Calculated properties

r²SCAN gives Tb₂RuPt (Fm-3m, no. 225) (remark: 4f moments left out) a magnetic moment of 0.00 μ_B/atom. r2SCAN+rVV10, averaged at 300 K predicts that NaBiO₂ (C2/c, no. 15) has an average effective mass of holes of 0.78 m_0. r²SCAN predicts that Ca₂LaAlO₅ (P4mm, no. 99) has a magnetic moment of 0.00 μ_B/atom. r2SCAN+rVV10 gives Li₆ZnSi₃ (P-6m2, no. 187) a heat of formation of -0.24 eV/atom. HSE06+D3 gives ordered CdI₀.₅Br₁.₅ (Pmn2₁, no. 31) a heat of formation of -0.88 eV/atom. r²SCAN predicts that In₃SbTe₂ (P-3m1, no. 164) has a magnetic moment of 0.00 μ_B/atom. r2SCAN+rVV10, at 0 K, by one route gives TlCl3 (I4/mmm) a spontaneous polarization of 0.0 μC/cm². r2SCAN+D3 gives Y(NH₂)₃ (P-1, no. 2) a heat of formation of -0.68 eV/atom. r2SCAN+rVV10 gives CaSn(BO₃)₂ (R-3, no. 148) a frequency of the lowest-lying optical mode of 169 1/cm, a highest phonon frequency at Γ with the non-analytical term correction of 1401 1/cm and a combined spectral width of the hyperbolic regions of 341 1/cm. a learned potential, harmonic, on a structure that the potential relaxed and DFT didn't gives Sr₆In₄Ge (P4/mmm, no. 123) a lowest Γ-point optical phonon frequency from a machine-learned potential (negative if imaginary) of -22 1/cm, a highest zone-centre mode wavenumber from an ML force field neglecting LO/TO splitting of 136 1/cm, a lowest vibrational wavenumber among modes that double the unit cell (machine-learned force field, negative when imaginary) of -37 1/cm, a MLIP minimum phonon frequency ω_min (negative if imaginary, otherwise 0) of -37 1/cm and a highest phonon frequency from a machine-learned interatomic potential of 143 1/cm. r2SCAN+rVV10 predicts that Ba₂GeBr₆ (P31m, no. 157) has a static relative permittivity of 10.2. r2SCAN+rVV10, averaged at 300 K predicts that chalcopyrite CuFeS₂ has an average effective mass of holes of 1.02 m_0. at 0 K, r2SCAN+rVV10 predicts that NaBiP₂S₆ (Pc, no. 7) has a largest clamped electro-optic coefficient of 24.28 pm/V, a n³r^S in the optimum orientation of 412.4 pm/V and a max. n³r^S/ε (ε parallel to the field) of 20.73 pm/V. r2SCAN+rVV10 gives Ca₃BiCl₃ (Pm-3m, no. 221) a density ρ of 3.41 g/cm^3 and a cohesive energy per atom of 3.98 eV/atom. r²SCAN gives Li₄Mg₂AlSi (P3m1, no. 156) a volume per atom of 18.4 A^3/atom. r2SCAN+U predicts that Ni₃MnO₄ (I4/mmm, no. 139) has a density ρ of 6.38 g/cm^3 and a decomposition energy (negative if stable) of 25 meV per atom.